DFT results

When gaseous W(PF3)4 is calculated with ωB97M-V//PBE0-D3(BJ), the ground-state spin multiplicity is 1. We ran ωB97M-V//ωB97X-D3(BJ) on gaseous CoCl2(C2H4) (name: dichloro(ethylene)cobalt) and found that its ground-state spin multiplicity is 4. We ran ωB97M-V//ωB97X-D3(BJ) on gaseous RhO(OH)2⁺ (cation of: dihydroxooxorhodium) (remark: a ground state's spin is unsure) and found that its ground-state spin multiplicity is 3. When gaseous InH2 is calculated with ωB97M-V//PBE0-D3(BJ), the ground-state spin multiplicity is 2.